Computed values

thermal atomic layer deposition of Co on Co(0001) using CoH(PF3)4 and 1,3-cyclohexadiene, doses: 10 Pa for 2 s then 100 Pa for 10 s, with 5 s purges, chd: 1,3-cyclohexadiene | a mean-field microkinetic model on optB88-vdW//rev-vdW-DF2 (worse than guessing on published processes) (remark: this model missed its lab check; no growth of Co, with solid C favoured; that may be false, as this functional puts deposition too far uphill; the precursor alone deposits more if its residues can form a compound) | net Co growth per cycle (300 °C) 0.00 atoms/nm² | net Co growth per cycle (400 °C) 0.00 atoms/nm²
sequential thermal exposure of Co/Si-terminated CoSi(100) to the amidinate Co(iPr-amd)2 and then SiH4 for CoSi ALD, doses: 10 Pa for 2 s then 100 Pa for 10 s, with 5 s purges, iPr-amd: N,N'-diisopropylacetamidinate | a mean-field microkinetic model on optB88-vdW//rev-vdW-DF2 (worse than guessing on published processes) (remark: this model missed its lab check; growth from the precursor alone may be false; the precursor already loosens a ligand as it lands; the model has no sink for the precursor's carbon, so any that stays limits growth; no growth of CoSi, with solid Si3N4 favoured; that may be false, as this functional puts deposition too far uphill) | net Co growth per cycle (100 °C) 0.00 atoms/nm² | net Si growth per cycle (100 °C) 0.00 atoms/nm² | net Co growth per cycle (200 °C) 0.00 atoms/nm² | net Si growth per cycle (200 °C) 0.0082 atoms/nm²